When a 5-layer stack of MoS2 in AbA CaC AbA BaB AcA stacking (sites lettered from the bottom, anions in capitals) is calculated with HSE06 on r2SCAN+rVV10 geometries (remark: not checked against measurements), the valence band edge E<sub>v</sub> at the zone centre relative to the vacuum above the top surface is -5.819 eV, the layer 1 contribution to the VBM (layers counted from the bottom) is 4 %, the layer 2 contribution to the VBM (layers counted from the bottom) is 20 %, the layer 3 contribution to the VBM (layers counted from the bottom) is 36 %, the layer 4 contribution to the VBM (layers counted from the bottom) is 31 % and the layer 5 contribution to the VBM (layers counted from the bottom) is 9 %. When an O atom (bonded to C and Si, and to Rh of the surface; one of 3 alike) of intact adsorbed Si(OEt)4 on Rh(111) (clean surface) (coverage 1.01 per nm²) is calculated with RPBE ΔSCF on r2SCAN+rVV10 geometries (remark: its lab check passed, but had no case like this; the hole is probably overscreened in this small cell), the O 1s binding energy (referenced to the Fermi level, calibrated to one measured line) is 532.73 eV. When a Cr dopant on a Ga site in InGaZnO<sub>4</sub> (indium gallium zinc oxide) (P2/m) (Ga and Zn ordered in rows, charge +2, spin 1/2, about Cs symmetry, nucleus: In with 6 O at 2.13 to 2.27 Å, 3.61 Å from the atom with the most spin, mean of 2 alike) is calculated with HSE (remark: the isotropic part lacks core polarization), the indium-115 isotropic HFC constant is 18.2 MHz and the ¹¹⁵In dipolar hyperfine coupling T (A∥ = A<sub>iso</sub> + 2T) is 2.50 MHz. We ran transition-state theory on rev-vdW-DF2//r2SCAN+rVV10 on Si2H6 adsorbed on bare Si0.5Ge0.5(100), with buckled dimers (p(2×2)) (1.22 nm² cell) (remark: not checked against measurements; one random arrangement of the alloy) and found that its Arrhenius activation energy E<sub>a</sub>,des for desorption of the intact molecule, T = 250 °C is 0.44 eV, its log10 of the rate coefficient for molecular desorption in s⁻¹ at 150 °C is 10.6, its log10 of the rate coefficient for molecular desorption in s⁻¹ at 250 °C is 11.6, its log10 of the rate coefficient for molecular desorption in s⁻¹ at 350 °C is 12.3 and its log10 of the rate coefficient for molecular desorption in s⁻¹ at 450 °C is 12.7. When gaseous VF5⁺ (doublet, cation of: vanadium pentafluoride) is calculated with ωB97X-D3(BJ), the V partial atomic charge (Hirshfeld) is 0.97 e, the minimum Hirshfeld charge on a single F atom is -0.02 e, the most positive Hirshfeld charge on a single F atom is 0.11 e, the integrated spin density on the V atom (Hirshfeld partitioning) is 0.01, the lowest Hirshfeld spin population among the fluorine atoms is 0.00 and the maximum Hirshfeld spin population on a single F atom is 0.99. We ran PBEsol on r2SCAN+rVV10 geometries on a nonpolar o-phase (Pbcn) Hf<sub>0.5</sub>Zr<sub>0.5</sub>O<sub>2</sub> (111) film with 5 layers of metal ions and vacuum on both sides (indexed on a 4.9 × 5.7 × 5.2 Å cell, Hf and Zr in alternate planes, at +3% biaxial strain, bare) (remark: not checked against measurements; it may have no barrier to the lower form; only metastable) and found that its E<sub>surf</sub> (mean of both faces, relative to the equally strained crystal) is 1.3 J/m², its excess energy over the strain-free bulk monoclinic polymorph (P21/c) is 616.6 meV per cation and its vacuum level offset ΔE<sub>vac</sub> (positive polar face minus negative polar face) is -0.08 eV. We ran RPBE//rev-vdW-DF2 on the reaction Al(CH3CH(CH2)CH3)2(acac)* → Al(CH3CH(CH2)CH3)2* + acac* on Al-terminated θ-CuAl2(001) (acac: acetylacetonate) (remark: DFT didn't follow the whole path) and found that its forward activation barrier from the adsorbed reactant is 1.30 eV and its E<sub>TS</sub> − E(gas-phase reactant) is 1.39 eV. When the gas-phase dissociative electron attachment e⁻ + MoCpMe(CO) → MoMe(CO)⁻ + Cp is calculated with PBE0-D3(BJ)//ωB97X-D3(BJ) (remark: not checked against measurements; a ground state's spin is unsure), the thermodynamic energy threshold E<sub>thr</sub> at 0 K is 2.89 eV. When perovskite LaGaO3 (stress-free, space group Pnma, pseudocubic axes a ≤ b ≤ c, single domain at 0 K and fixed strain) is calculated with GGA-PBEsol, the minimum principal static relative permittivity is 25.6, the second-largest principal static dielectric constant is 25.8 and the largest principal static dielectric constant is 29.8. When pyrrole adsorbed on 4H-SiC(0001), with one OH on each top Si atom (coverage 1.02 per nm², intact) is calculated with r2SCAN+rVV10 (remark: an idealized termination), the adsorption-induced deformation energy of the surface is 0.12 eV, the adsorbate deformation energy is 0.02 eV, the interaction energy of the deformed adsorbate and surface is -0.61 eV and the E<sub>ads</sub>,nl (nonlocal dispersion part of the adsorption energy) is -0.26 eV. We ran HSE06 ΔSCF on r2SCAN+rVV10 geometries on an N atom (in F5H5HfN3W; bonded to 2 H and Hf) of the adsorbed product of the step Hf-N-H* + WF6 → Hf-N-WF5* + HF (earlier: HfCl4 binds at N-H and loses Cl as HCl, then NH3 replaces the grafted group's Cl with NH2, releasing HCl (three times)) on β-Si<sub>3</sub>N<sub>4</sub>(0001) (6.0 NH<sub>2</sub>/nm², 6.0 NH/nm²) (coverage 0.67 per nm²) (remark: not checked against measurements; the product may have lower forms) and found that its ΔBE(N 1s) vs. gas-phase NH<sub>3</sub> (reference N bonded to 3 H) is -4.46 eV. We ran r2SCAN+rVV10 on the reaction Si-CH3 + NH3 → Si-NH2 + CH4 of one molecule with one Si-CH3 bond in organosilicate glass (SiCOH) with one methyl group to each Si (modelled as Si22C22O33H66) (at one 1.84 Å bond picked for a low transition state, with the attacked Si bonded to 3 O and 1 C, and the leaving C to 3 H and 1 Si at angles of 110°, 111° and 113° to the bond, in the product) (remark: the glass is a bond-switching model) and found that its distance between the attacked Si and the N of the molecule is 1.69 Å. When Hf(NH<sub>2</sub>)Cl<sub>2</sub>(a) → HfCl<sub>2</sub>(a) + NH<sub>2</sub>(a), HfN(100), Hf/N termination is calculated with harmonic transition-state theory on RPBE//rev-vdW-DF2 (remark: the program warned about an electronic state), the log10 of the reverse rate constant in s⁻¹ at 300 °C, per site at unit coverages is 9.0. When the reaction Ti(NH)F* → TiF* + NH* on N/Ti-terminated TiN(100) is calculated with r2SCAN+rVV10//rev-vdW-DF2 (remark: this method puts whole depositions too far uphill), the ΔE<sub>rxn</sub> (species adsorbed separately) is 2.54 eV. We ran ωB97M-V//ωB97X-D3(BJ) on the gas-phase dissociation Et2S2⁻ → CH3CH2SSCH2CH2 + H⁻ (parent molecule: diethyl disulfide) (remark: not checked against measurements) and found that its dissociation energy at 0 K is 3.65 eV. When a Lu antisite on the Si site in LuSi (lutetium silicide) (Cmcm) is calculated with RPBE + dilute-defect thermodynamics (remark: not checked against measurements), the effective defect formation energy E<sub>f</sub>,eff from the local Arrhenius slope of concentration at 300 °C, stoichiometric compound is 4.31 eV, the effective formation energy at 300 °C with 0.2 at.% excess Lu is 0.60 eV and the effective formation energy at 300 °C with 0.2 at.% excess Si is 6.77 eV. We ran r2SCAN+rVV10 on HfCl4 adsorbed on a full inhibitor layer of 1-hexyne (bound by BuCCH → C6H9* + ½ H2; 5.4 per nm²), less one molecule per cell, on bare W(110) slab (1.48 nm² cell) (remark: not checked against measurements) and found that its ΔE<sub>ads</sub> for the molecularly adsorbed state (negative = stable) is -0.40 eV. When a C dopant on an O site in B-Ta<sub>2</sub>O<sub>5</sub> (on the 8f site with 2 Ta neighbours at a mean 1.92 Å) is calculated with r²SCAN, the no. of unpaired electrons for defect charge +6 is 0.0, the no. of unpaired electrons for defect charge +4 is 0.0, the no. of unpaired electrons for defect charge +2 is 0.0, the no. of unpaired electrons for defect charge +1 is 1, the no. of unpaired electrons for defect charge 0 is 0.0 and the no. of unpaired electrons for defect charge -2 is 0.0. We ran r²SCAN on an O atom (bonded to 2 Ga and 1 Zn; 3.41 Å from the defect) at interstitial H (charge -1; as H on metal; nearest metals Zn at 1.6 Å, Ga at 2.6 Å, Zn at 2.6 Å, Zn at 3.0 Å and Ga at 3.1 Å) in amorphous oxide of Ga and Zn in the atomic ratio 1:1 (remark: not checked against measurements; a learned potential made the glass; usually not the lowest form at this charge; without the cell's charged background, about 0.2 eV higher per unit of positive charge; with the core hole its sign may differ) and found that its O 1s binding energy shift in the initial-state approximation, relative to the O mean in the pristine film is 0.07 eV and its initial-state contribution to the O 1s binding energy shift, referenced to the same atom with no defect present is -0.01 eV. We ran r2SCAN+rVV10//rev-vdW-DF2 on an adsorbed CH<sub>3</sub>O layer on Sc/Si-terminated ScSi(010) (lattice constants c < a < b) (1.16 nm² cell) (remark: not checked against measurements; the program warned about an electronic state) and found that its E<sub>f</sub>/adsorbate (mean) at 4.3 per nm², gas references CH<sub>4</sub>, H<sub>2</sub>O and H<sub>2</sub> is -0.66 eV, its E<sub>f</sub>/adsorbate (mean) at 6.0 per nm², gas references CH<sub>4</sub>, H<sub>2</sub>O and H<sub>2</sub> is -0.58 eV and its E<sub>f</sub>/adsorbate (mean) at 6.9 per nm², gas references CH<sub>4</sub>, H<sub>2</sub>O and H<sub>2</sub> is -0.56 eV. When the Σ33 (441)[1-10] symmetric tilt grain boundary in CsCl-type RhAl is calculated with r²SCAN, the nearest-neighbour Al–Al spacing (minimum) is 2.49 Å, the minimum Al-Rh distance is 2.38 Å and the nearest-neighbour Rh–Rh spacing (minimum) is 2.75 Å. When gadolinium-doped TiO<sub>2</sub> anatase (2 Gd in place of titanium and 1 vacant oxygen site in 8 formula units) (lowest arrangement found, stress-free, space group P1, the ideal anatase cell's axes a ≤ b) is calculated with DFT-LDA (remark: not checked against measurements; the anatase cell is probably only metastable; the anatase cell is partly reconstructed; an anion lies between two sites, so this means little; includes local shifts around the defects), the mean Ti polar displacement ⟨u<sub>a</sub>⟩ is 0.074 Å, the b component of the average Ti polar displacement is 0.086 Å, the c component of the average Ti polar displacement is 0.048 Å and the ionic polarization calculated from formal charges is 17.8 μC/cm². We ran ωB97M-V//ωB97X-D3(BJ) on the gas-phase dissociation Se(OH)(OEt)⁻ → Se(OEt)⁻ + OH (remark: not checked against measurements) and found that its dissociation energy at 0 K is 1.73 eV. We ran GGA-PBEsol on polar orthorhombic HfO<sub>2</sub> with Ce substituting for 6.25% of the cations ((001) film at -3% biaxial strain, one quasi-random Hf30Ce2O64 cell, uniform polarization reversal through the tetragonal structure) (remark: the same calculation in r2SCAN+rVV10 missed its lab check; real films switch at far lower fields) and found that its E<sub>c</sub>,int from the path's maximum slope, forward direction is 17.0 MV/cm and its intrinsic coercive field for backward switching, from the steepest slope of the energy path is 16.5 MV/cm.